DFT results

| Formula | Space group | Method | Result |
|---|---|---|---|
| Y3HfSb4 | P2/c | r²SCAN+rVV10 | states at the Fermi level 0.27 per eV per atom |
| Sc5Si2Se2 | Cmce | r2SCAN | elastic constant (C11) 168 GPa; elastic constant (C12) 48.7 GPa; elastic constant (C13) 51.8 GPa; elastic constant (C22) 181 GPa; elastic constant (C23) 26.3 GPa; elastic constant (C33) 183 GPa |
| AuCl3 | P21/c | r²SCAN+rVV10 | electrons per atom (filled shells, Au 5d) 9.0; band centre from the valence band top (filled shells, Au 5d) -3.78 eV; electrons per atom (filled shells, Cl 3p) 5.3; band centre from the valence band top (filled shells, Cl 3p) -2.01 eV |
| Na5SiP3 | P21/c | r2SCAN | bulk modulus 33 GPa |
| MoUBaO6 | C2/c | r²SCAN+U | nearest neighbours (Mo–O) 1.95 Å; nearest neighbours (U–O) 2.05 Å; nearest neighbours (Ba–O) 2.71 Å |
| Ga3InPt | P21/m | r2SCAN | plasma frequency 5.64 eV; rms Fermi velocity 8.98 ×10⁵ m/s; resistivity times mean free path 14.7 ×10⁻¹⁶ Ω m²; lowest plasma frequency 3.95 eV; highest plasma frequency 6.74 eV; resistivity times mean free path along best axis 10.5 ×10⁻¹⁶ Ω m² |
| IrSrGe | P213 | r2SCAN | field gradient Vzz (Sr) -0.09 ×10²¹ V/m²; field gradient's asymmetry (Sr) 0.00; quadrupole coupling size (Sr) 0.695 MHz; highest NQR line (Sr) 0.116 MHz; field gradient Vzz (Ge) 13.8 ×10²¹ V/m²; field gradient's asymmetry (Ge) 0.00 |
| Rb3K(SeO3)2 | P-3m1 | r²SCAN shifted to the HSE06 gap | refractive index at 589 nm (across c) 1.69; refractive index at 589 nm (along c) 1.60 |